DFT results

| Compound | Case | Method | Remark | Result |
|---|---|---|---|---|
| elementary step CH3CH2OH* → CH2CH2OH* + H* on CO-covered Ru(0001) with 9.8 preadsorbed CO per nm² | 1.02 nm² surface supercell | harmonic transition-state theory on rev-vdW-DF2 | this method missed its lab check on clean surfaces' barriers | decadic logarithm of the forward rate coefficient in s⁻¹ at 200 °C 2.3; decadic logarithm of the forward rate coefficient in s⁻¹ at 300 °C 4.0; decadic logarithm of the forward rate coefficient in s⁻¹ at 400 °C 5.3; log10 k_b (s⁻¹ per site, unit coverages) at 300 °C 3.8 |
| CH3OH* decomposition to CH3O* and H* on the (111) face of rhodium carrying 1.9 acetylacetonate groups per square nanometer | 1.57 nm² cell, acac: acetylacetonate | harmonic transition-state theory on RPBE//rev-vdW-DF2 | the barrier may be too high, as the path starts above the reactants' lowest state | decadic logarithm of the forward rate coefficient in s⁻¹ at 200 °C 2.3; decadic logarithm of the forward rate coefficient in s⁻¹ at 300 °C 4.3; decadic logarithm of the forward rate coefficient in s⁻¹ at 400 °C 5.7; log10 k_b (s⁻¹ per site, unit coverages) at 300 °C 4.8 |
| reaction Ir(cod)(Cp)* → Ir(cod)* + (Cp)* on Ir(111) precovered with 1.2 (Cp) per nm² | 1.61 nm² cell, cod: 1,5-cyclooctadiene | harmonic transition-state theory on RPBE//rev-vdW-DF2 | DFT didn't follow the whole path; may be too fast, as any rise to the separated fragments isn't counted; the reactant is unbound in this method, so this means little | decadic logarithm of the forward rate coefficient in s⁻¹ at 200 °C -1.8; decadic logarithm of the forward rate coefficient in s⁻¹ at 300 °C 0.7; decadic logarithm of the forward rate coefficient in s⁻¹ at 400 °C 2.5 |